Calculated properties

HfNb3Ga2C2 (P3m1, #156) by DFT-r2SCAN → bulk modulus B0 180 GPa
Pd5SnAs (P4/mmm, #123) by DFT-r2SCAN → bulk modulus B0 160 GPa
C24H18CuN2O8 (P-1, #2) by r²SCAN+rVV10 → bulk modulus B0 19 GPa
Ni7Si3 (C2/m, #12) by DFT-r2SCAN → bulk modulus B0 217 GPa